With DFT-LDA, we obtain for CdHgSeTe in #25 a volume per atom of 30.7 Å³/atom.